DFT results

compound & space group & system & theory & remark & distance from the Au atom to its nearest neighbour, Te (charge -2) [Å] & displacement of the Au atom from the lattice site (charge -2) [Å] \\
\hline
BiSbTe$_3$ & #10 & $\mathrm{Au_{Bi}}$ center, ordered alloy & DD-RSH-CAM & this charge state isn't settled & 2.68 & 1.26 \\